Computed values

Crystal; Symmetry; Case; Theory; Maximum atomic displacement in the host lattice [Å]
MgHgTe₂; P4̄m2; neutral Li in an interstitial position, 32-site supercell; DFT-r2SCAN; 0.135